Calculated properties

C_Si near the interface of SiO2 with the polar (0001) and (000-1) faces of 4H-SiC, interface 2, 4H-SiC (000-1) (C face)/amorphous SiO2, d = 5.2 Å into the SiO2, site bonded to 4 O atoms
functional: HSE06 hybrid DFT
remark: one site in one model; shallow levels aren't counted
thermodynamically stable charge state over the entire 4H-SiC band gap: 0.00 e

C on Si's site near the interface of Al2O3 on 4H-SiC(0001), 5.9 Å into the 4H-SiC from interface 1, the Si face, (0001), of 4H-SiC against Al2O3, at a site bonded to 4 C
functional: r2SCAN meta-GGA
remark: one site in one model; shallow levels aren't counted
thermodynamically stable charge state over the entire 4H-SiC band gap: 0.00 e